Calculated properties

We ran TASK on a Ge vacancy with added 2 H near the interface of pseudomorphic Si0.5Ge0.5 on Si(001) (3.5 Å into the Si0.5Ge0.5 from interface 1) (remark: one site in one model; the same calculation in HSE06 missed its lab check) and found that its (0/-1) charge transition level above the VBM of Si0.5Ge0.5 is 0.32 eV and its (-1/-2) charge transition level above the VBM of Si0.5Ge0.5 is 0.71 eV.

We ran HISS on a regular Si-Si bond with added 2 H near the interface of SiO2 on relaxed Si0.5Ge0.5(001) (0.7 Å into the Si0.5Ge0.5 from interface 2) (remark: one site in one model; one charge is only metastable; the same calculation in HSE06 missed its lab check) and found that its (+1/0) charge transition level above the VBM of Si0.5Ge0.5 is -2.30 eV.